compound	space group	method	remark	relative energy E_rel (reference: P-421m structure) [meV atom⁻¹]
α-tungsten trioxide	P4/nmm, #129	rSCAN	doubtful: it includes the strain energy of another functional's geometry	6.24
TiNbO4	Cmmm	MACE-MPA-0 (machine-learned potential)	-	-2.62